Calculated properties

We ran DFT (r2SCAN) on the (1 0 0) facet of CdHgS2 in Pna21 (7.2 Å film) and found that its electron affinity (EA) is 4.52 eV.
We ran rev-vdW-DF2 on the (1 1 0) facet of AuBaScTe3 in P21/m (11.5 Å film) and found that its electron affinity (EA) is 3.52 eV.
When a sheet of CaI6Sr2 in C2/m (1 layer) is calculated with TASK, the electron affinity (EA) is 1.54 eV.
We ran hybrid DFT (HSE06) on the (11-20) facet of Ge4S2SeTe in R3m (3.9 Å film) and found that its electron affinity (EA) is 3.70 eV.
When the (10-10) facet of O8SiSrV2 in P-3 (9.2 Å film) is calculated with DFT (r2SCAN), the electron affinity (EA) is 5.54 eV.
When the (1 0 0) facet of AsHLi2Sr in Cmcm (4.2 Å film) is calculated with HISS, the electron affinity (EA) is 1.80 eV.
We ran optPBE-vdW on a sheet of AgGaP2Se6 in P-31c (2 layers) and found that its electron affinity (EA) is 5.00 eV.
When the (1 1 0) facet of BrHIn in C2/m (12.7 Å film) is calculated with DFT (LDA) (remark: doubtful: the cells may differ in a second way, such as a distortion that only some of them made, so their differences needn't come from the stated change), the electron affinity (EA) is 3.49 eV.